Computed values

According to r2SCAN+rVV10, a freestanding nanosheet of polar Pmn2_1-phase HfO2 with (110) faces and 5 cation layers (Miller indices refer to a 3.4 × 5.1 × 3.8 Å cell, 2 O per 47 Å² cell on each surface replaced by 2 F each) (remark: not checked against measurements) has a bond length averaged over surface fluorine atoms attached to 1 cation of 1.90 Å, a mean QTAIM charge of surface fluorine bonded to 1 cation of -0.68 e, a mean surface M–(μ_2-F) bond distance of 2.13 Å, a ⟨q_Bader⟩ of surface F_2c of -0.75 e, a mean surface M–(μ_3-O) bond distance of 2.11 Å and a ⟨q_Bader⟩ of surface O_3c of -1.31 e. At the ωB97M-V/SMD//B3LYP-D4 level, the Si-O scission intermediate (SiO2 model cluster: Si(OH)3-OSi(OH)3, etching species: OH⁻, solvent: water) (4 further explicit waters, etchant at 1 mol/L, associative path; at this point: adduct) shows a Wiberg bond order (WBO) of the silicon–oxygen bond to the leaving group of 0.64, an IAO partial charge of the central Si of 1.87 e and a charge of the departing O atom in the intrinsic atomic orbital basis of -1.03 e. According to rev-vdW-DF2, the band of the Si-O stretch of OH bonded to Si (mixed with the motion of the slab's own bonds; the higher in wavenumber of 2 such; one mode per cell) at the reacting site before the step O-H* + SiCl4 → O-SiCl3* + HCl on amorphous SiO2 with 4.1 OH per nm² (1.5 nm² cell) (remark: one small patch, and a learned potential made the glass) has an average bond length for the stretching mode of 1.634 Å. According to rev-vdW-DF2//r2SCAN+rVV10, the reaction MoF6 → MoF5* + F* (opening one of the surface's Si-N bonds) on a-Si2N2O with NH2, OH and NH surface densities of 1.7, 3.4 and 3.4 nm⁻² (slab cell with a surface area of 1.18 nm²) (remark: not checked against measurements; its edge-sharing tetrahedra may be unusually reactive; one patch of a glass that a learned potential made; the slab has a lower form) has a reaction energy before product desorption, relative to the separated reactants of -1.34 eV. At the HSE06 level, interstitial O in amorphous In-Ga-Zn-O with an In:Ga:Zn atomic ratio of 3:1:2 (peroxide dumbbell when relaxed at charge 0, O–Ga 1.92 Å and O–Zn 1.98 Å at one end, O–Ga 2.02/2.09 Å at the other) (remark: a learned potential made the glass; not checked against measurements, and a related check on crystals missed; one site in one model) shows a (0/2-) CTL above the VBM of 1.58 eV. At the r2SCAN level, an O atom (bonded to 3 Ga at 1.85 to 1.97 Å) in amorphous InGaZnO_x (In/Ga/Zn molar ratio 1/4/1) (defect-free quenched configuration #2) (remark: such values missed their lab check; a learned potential made the glass) shows a C_Q(¹⁷O) of 5.55 MHz and an EFG asymmetry parameter η of 0.51. According to RPBE, the Ni adatom on Al-terminated D513 Ni2Al3(0001) (non-reconstructed surface, lowest-γ termination) (remark: not checked against measurements; this ideal face wouldn't be stable in equilibrium) has an effective formation energy E_f,eff at T = 300 °C, referenced to the stoichiometric bulk of 0.59 eV. According to r2SCAN ΔSCF, an In atom (neighbours O at 2.05, 2.09, 2.12, 2.18 and 2.19 Å; nearest metal In at 3.08 Å; 2.38 Å from the defect) at an O vacancy (charge +2; the missing O was bonded to 2 In, 1 Ga and 1 Zn; nearest metals In at 2.4 Å, In at 2.5 Å, Zn at 2.5 Å, Ga at 2.9 Å and Ga at 3.4 Å) in a-InGaZnO4 (cooling rate 3 K/ps) (remark: not checked against measurements; a learned potential made the glass; without the cell's charged background, about 0.2 eV higher per unit of positive charge) has a ΔBE(In 3d) relative to the In mean in the defect-free film of 0.40 eV. At the PBEsol ΔSCF on r2SCAN+rVV10 geometries level, a Cl atom (in Cl2Mo; bonded to Mo, and to W of the surface; one of 2 alike) of reacted MoCl5 (split into Cl2Mo (on W) and 3 × Cl (on W)) on bare W(110) (coverage 0.88 per nm²) (remark: its lab check passed, but had no case like this; other products may be lower) shows an EB(Cl 2p3/2) (EF = 0, calibrated to one experimental line) of 199.00 eV. According to transition-state theory on r2SCAN+rVV10, Mo(C6H6)2 adsorbed on a full inhibitor layer of bis(dimethylamino)dimethylsilane (bound by SiMe2(NMe2)2 → SiC4H12N* + C2H6N*; 1.1 per nm²) on clean TiN(100) surface (slab cell with a surface area of 1.78 nm²) (remark: not checked against measurements; a structure isn't fully relaxed; its electronic state is in doubt; with estimated vibrations) has an Arrhenius activation energy for molecular desorption (250 °C) of 0.59 eV, a log10 of the pre-exponential for desorption of the adsorbed molecule without reaction, in s⁻¹, at 250 °C of 16.4, a log10 of the rate constant for non-dissociative desorption in s⁻¹ at 150 °C of 9.4, a log10 of the rate constant for non-dissociative desorption in s⁻¹ at 250 °C of 10.7 and a log10 of the rate constant for non-dissociative desorption in s⁻¹ at 350 °C of 11.6. At the RPBE//rev-vdW-DF2 level, SiBrCl3 adsorbed on Si/Ti-terminated C54-TiSi2(131) (axes a < b < c) (remark: the same calculation in rev-vdW-DF2 missed its lab check) shows a binding energy to the surface (negative if bound) of 0.13 eV and a formation energy with HCl(g), SiH4(g), HBr(g) and H2(g) as reference species of -2.58 eV. At the rev-vdW-DF2 level, one bismuth atom on an unsupported, defect-free monolayer of 1H-TaS2 (remark: the same calculation in r2SCAN+rVV10 missed its lab check) shows a binding energy at the most stable site, relative to the free atom (positive = bound) of 2.37 eV, a saddle-point energy for permeation relative to the free atom of 3.33 eV, a ΔE at the most stable site vs. bulk Bi of 0.41 eV and an energy of the penetration transition state referenced to bulk Bi of 6.11 eV. According to HSE06 on r2SCAN+rVV10 geometries, Y on the Zr sublattice paired with a missing O atom at the 180° ferroelectric domain wall on (010) in polar orthorhombic (Pca2₁) ZrO2 (wall propagation by O passage through the cation plane, tetragonal mode flipped with zero polar-layer shift (local Pbca stacking), total defect charge +1, sites (0, 0, 0) and (0.25, -0.25, 0.25) of the nonpolar prototype cell, 3-fold O site, areal pair density 1/(54 Å²)) (remark: not checked against measurements) has a domain-wall motion barrier without the defect, for the same wall area of 0.768 eV. At the transition-state theory on rev-vdW-DF2//r2SCAN+rVV10 level, MoCl5 adsorbed on a full inhibitor layer of (dimethylamino)trimethylsilane (bound by SiMe3(NMe2) → SiC5H14N* + ½ H2; 1.9 per nm²) on clean (0001) facet of Ru (surface cell area 1.57 nm², p = 10 Pa) (remark: not checked against measurements; the inhibitors move aside, over an unknown barrier; with estimated vibrations) shows a log10 of the equilibrium site occupancy (fraction of sites) by the intact molecule at 400 °C, neglecting reactions of 0.0. At the HSE06 level, Ni substituting for Si (Ni_Si) in 4H-SiC (P63mc, hexagonal) (4H polytype, charge 0, spin 1, on the hexagonal site of Si, about Cs symmetry, nucleus: Ni with 4 C at 1.95 to 1.97 Å, part of the defect and with the most spin) (remark: not checked against measurements) shows a CQ(⁶¹Ni) of 35.0 MHz and an EFG asymmetry parameter η of 0.40. According to ωB97M-V//r2SCAN+rVV10, the reaction Al* + F* + Sn(acac)2(g) → Al(acac)* + SnF(acac)(g) at a top Al atom (originally bonded to 5 F) on α-AlF3(01-12) at its fivefold site (1.92 nm² cell) (remark: not checked against measurements) has a ΔE_uptake of the ligand of -1.47 eV. According to harmonic transition-state theory on optB88-vdW//rev-vdW-DF2, the reaction CH3OH* + Cl* → CH3O* + HCl* on Rh(111) (remark: the same calculation in rev-vdW-DF2 missed its lab check on barriers; only an estimate, as no saddle converged) has a log10(kf/s⁻¹) at 200 °C, per site at unit coverages of -1.0, a log10(kf/s⁻¹) at 300 °C, per site at unit coverages of 1.5, a log10(kf/s⁻¹) at 400 °C, per site at unit coverages of 3.3 and a log10 of the reverse reaction rate per site in s⁻¹ at unit coverages and 300 °C of 10.6. According to r2SCAN + Boltzmann transport, L10 TiAl(111) with one adsorbed N atom per cell (surface cell area 111 Å²) (remark: this method missed its lab check on pure metals) has a diffuse scattering fraction 1 - p (0 for specular scattering) of 0.880, a one surface's contribution to (ρ − ρ0)d in a thick film, averaged over all current directions of 16.05 μΩ cm nm, a surface-scattering contribution to the resistivity–thickness product per surface, thick-film limit, current along [1-10] of 12.48 μΩ cm nm, a surface-scattering contribution to the resistivity–thickness product per surface, thick-film limit, current along [11-2] of 19.62 μΩ cm nm, a defect cross-section for diffuse scattering of 6.0 Å² and an excess ρ·t over the clean surface for a normalized defect density of 1 nm⁻² of 1.09 μΩ cm nm. At the detailed balance with unit sticking on rev-vdW-DF2 level, H2 adsorbed on the Hf/N-terminated HfN(100) surface (remark: this method missed its lab check on binding energies; the program warned about an electronic state) shows a log10(k_des/s⁻¹) at 200 °C of 12.4, a log10(k_des/s⁻¹) at 300 °C of 12.5 and a log10(k_des/s⁻¹) at 400 °C of 12.6. According to RPBE, Li2PdAl (F-43m, cubic) (remark: not checked against measurements) has an electron-phonon coupling strength λ of 0.369, a transport electron-phonon coupling constant λtr of 0.383 and a logarithmic mean phonon energy, ω_log of 17.1 meV. At the r2SCAN ΔSCF on r2SCAN+rVV10 geometries level, a Hf atom (bonded to 4 N, and to 2 O of the surface) of intact adsorbed Hf(NMe2)4 on bare m-ZrO2(-111) surface (coverage 0.75 × 10¹⁴ cm⁻²) (remark: its lab check passed, but had no case like this; its calibration, in a metal, may not carry over; less sure for a transition metal in a compound) shows a Hf 4f7/2 core ionization energy (relative to the vacuum level of the surface with no adsorbate, calibrated using one experimental peak) of 20.44 eV. At the r2SCAN ΔSCF level, an In atom (neighbours O at 2.12, 2.15, 2.15 and 2.26 Å; H at 1.79 Å; nearest metal Ga at 3.08 Å; 1.79 Å from the defect) at an O vacancy holding one H (charge +1; as H on metal; the missing O was bonded to 4 In; nearest metals In at 2.0 Å, In at 2.3 Å, In at 2.6 Å, In at 2.6 Å and In at 3.5 Å) in amorphous InGaZnO_x (In/Ga/Zn molar ratio 4/1/1) (remark: not checked against measurements; a learned potential made the glass; without the cell's charged background, about 0.2 eV higher per unit of positive charge) shows a ΔBE(In 3d) relative to the In mean in the defect-free film of 0.09 eV. At the rev-vdW-DF2 level, MoO2I* → MoOI* + O* on Mo(321) (remark: this method puts whole depositions too far uphill) shows an energy of reaction with all species adsorbed separately of -0.78 eV. At the r2SCAN with HSE06 band edges + a hydrogenic model with r2SCAN's band mass level, Sb on Si's site in beta-MoSi2 (P6222) (in the growth that favours it most, with chemical potentials relative to the elements of 0 eV for Sb and -0.49 eV for Si) (remark: an unsure finite-size correction; not checked against measurements) shows a formation energy E_f of the defect with charge 0 for a Fermi level at the top of the valence band of 2.75 eV. At the HSE06 on r2SCAN geometries level, the coherent twin boundary through the cations on (111) in MgO (Fm-3m) (repeated every 30 Å) (remark: not checked against measurements) shows a computed band-gap shrinkage of 0.513 eV, a valence band maximum relative to that of the perfect crystal of 0.012 eV, a conduction band offset relative to the perfect crystal (positive upward) of -0.501 eV and a computed band gap of the perfect crystal of 6.539 eV. At the transition-state theory on optB88-vdW//r2SCAN+rVV10 level, the reaction Ru(EtCp)2 → Ru(EtCp)* + EtCp* (Ru(EtCp)2 = bis(ethylcyclopentadienyl)ruthenium) at a full inhibitor layer of butylphosphonic acid (bound by BuPO3H2 → PC4H10O3* + ½ H2; 5.4 per nm²) on clean (111) facet of Cu (surface cell area 1.48 nm², p = 10 Pa) (remark: not checked against measurements; a surface atom is drawn up, over an unknown barrier; from a constrained structure, not a true saddle; with estimated vibrations) shows a log10[k(250 °C)/s⁻¹] for the adsorbed precursor state reacting of -27.1. According to B3LYP-D4/C-PCM, the second transition state in the aqueous cleavage of the Si-O bond of Si(OH)2-O in the ring Si(OH)2O(Si(OH)2O) (a cluster model of strained SiO2) by water (helped by H3PO4) (3 further explicit waters, etchant at 1 mol/L, associative path; at this point: H transfer) has an internuclear distance of the scissile Si–O bond to the leaving group of 1.728 Å and an imaginary frequency magnitude of 519 cm-1. According to r2SCAN-D4/SMD//B3LYP-D4 with no outer waters and a literature proton hydration energy, the deprotonation of aqueous [Mo(H2O)6]³⁺ to give [Mo(OH)(H2O)5]²⁺ and H⁺ (remark: the same calculation in ωB97M-V/SMD missed its lab check; the method's mean absolute error on like measurements is 4.0 log units) has an acidity constant pK_a at 25 °C of -2.1. According to r2SCAN, an interstitial H atom neighboring In substituting for Sn (H_i–In_Sn) in rutile SnO2 (P42/mnm, tetragonal) (ground-state configuration in each charge state) (remark: not checked against measurements) has a lowest principal elastic dipole moment at charge 0 (positive sign: defect expands the lattice) of 4.6 eV, a median of the three elastic dipole tensor eigenvalues for the defect with charge 0 (positive when the crystal tends to expand) of 7.7 eV and a largest principal value of the elastic dipole tensor in charge state 0 (positive for lattice expansion) of 10.7 eV. According to ωB97X-D3(BJ), gaseous SiH3Et⁺ (doublet, cation of: ethylsilane) has a Si Hirshfeld charge of 0.55 e, a net Hirshfeld charge on each monatomic H ligand of the central Si of -0.01 e, an ethyl ligand charge (Hirshfeld) of 0.47 e, a Hirshfeld spin population on the Si atom of 0.25, an unpaired spin population on each terminal H of the central Si from Hirshfeld analysis of 0.02 and a spin population (Hirshfeld) of the ethyl fragment of 0.69. At the r2SCAN+rVV10 level, rock salt Al0.83Sc0.17N with La on 8.33% of the cation sites (stress-free, one quasi-random Al36Sc8La4N48 cell) (remark: the same calculation in HSE06 missed its lab check) shows a computed electronic band gap (counting any defect levels) of 1.71 eV. According to optB88-vdW//r2SCAN+rVV10, HfCl4 adsorbed on a full inhibitor layer of 2,2,6,6-tetramethyl-3,5-heptanedione (enol) (bound by Hthd + NH2* → C11H19O2* + NH3; 1.7 per nm²), less one molecule per cell, on amorphous Si3N4 surface with 4.3 NH2 nm⁻² and 4.3 NH nm⁻² (slab cell with a surface area of 1.16 nm²) (remark: not checked against measurements; one patch of a glass that a learned potential made; the reference layer relaxed to a lower form; the slab has a lower form) has a non-dissociative adsorption energy (negative if bound) of -2.00 eV.